With r²SCAN+rVV10, we obtain for ordered Hg0.25Cd0.75Te (P-43m) a me* of 0.07 mₑ.

With r²SCAN+rVV10, we obtain for C8H6Br2O (P212121) a me* of 7.20 mₑ.

With r²SCAN+rVV10, we obtain for C2H4CdN8O2 (P-1) a me* of 6.70 mₑ.

Calculations on NdPS (Pnma) with DFT (r2SCAN) yield a me* of 0.33 mₑ.

With r²SCAN+rVV10, we obtain for C18H15Cl2N3O2 (P-1) a me* of 9.80 mₑ.

With r²SCAN+rVV10, we obtain for C20H34N4O4S2 (P-1) a me* of 1.70 mₑ.

With r²SCAN+rVV10, we obtain for NaCu2TeCl8 (P-1) a me* of 3.30 mₑ.

With DFT (r2SCAN), we obtain for CsH2PO4 (P21/m) a me* of 0.48 mₑ.

Calculations on Li2NiMn3O8 (P4332) with r²SCAN+U yield a me* of 1.40 mₑ.

Calculations on ZnInVCl6 (C2) with r²SCAN+U+rVV10 yield a me* of 2.10 mₑ.

Calculations on Zn2InTeO6 (C2/c) with DFT (r2SCAN) yield a me* of 1.70 mₑ.

Calculations on CsKPbCl6 (P312) with r²SCAN+rVV10 yield a me* of 2.30 mₑ.

With r²SCAN+rVV10, we obtain for C4H8BF4LiO (P21/c) a me* of 1.30 mₑ.

Calculations on CsRhH4 (C2/c) with DFT (r2SCAN) yield a me* of 0.64 mₑ.

Calculations on NiAl2O4 (P4122) with r²SCAN+U yield a me* of 6.60 mₑ.

With DFT (r2SCAN), we obtain for TlCd2InF8 (P2/m) a me* of 0.77 mₑ.

Calculations on MgPdF6 (R-3) with DFT (r2SCAN) yield a me* of 7.90 mₑ.

With r²SCAN+U, we obtain for II-Ni4Nb2O9 a me* of 4.90 mₑ.

Calculations on C16H20Mo6N6O22Zn (P-1) with r²SCAN+rVV10 yield a me* of 2.60 mₑ.

Calculations on K2HgPt(CN)6·2H2O (P21/c) with r²SCAN+rVV10 yield a me* of 0.64 mₑ.

Calculations on Mg2Al2S5 (P-3m1) with r²SCAN+rVV10 yield a me* of 0.47 mₑ.

Calculations on CaTiIrO6 (P-31c) with DFT (r2SCAN) yield a me* of 5.40 mₑ.

With r²SCAN+rVV10, we obtain for BaFe2Se3 (Pm) a me* of 6.10 mₑ.

With DFT (r2SCAN), we obtain for Cd3Al2Si3O12 garnet a me* of 0.38 mₑ.

Calculations on Ag2OsCl4F2 (C2/m) with r²SCAN+rVV10 yield a me* of 9.90 mₑ.

With DFT (r2SCAN), we obtain for Ba2Ru7O18 (P-1) a me* of 5.60 mₑ.

Calculations on C11H8FNO (P-1) with r²SCAN+rVV10 yield a me* of 17.00 mₑ.

Calculations on TlMnGaF6 (P312) with r²SCAN+U yield a me* of 0.56 mₑ.

With DFT (r2SCAN), we obtain for NiFeSe4 (P21/c) a me* of 0.53 mₑ.

Calculations on Cs3KSb2O5 (Cm) with r²SCAN+rVV10 yield a me* of 1.00 mₑ.

Calculations on CoGeS (P21/c) with DFT (r2SCAN) yield a me* of 2.30 mₑ.

Calculations on Ca3Fe4P4 (I-43m) with DFT (r2SCAN) yield a me* of 1.80 mₑ.